DFT results

Cu2NpGe2(1 0 0) surface (space group I4/mmm, tetragonal) (film thickness 4.0 Å) was studied in DFT (r2SCAN) (remark: doubtful: the cells may be in different spin or electronic states, so their differences needn't come from the stated change), where its specific surface energy equals 1.37 J/m^2.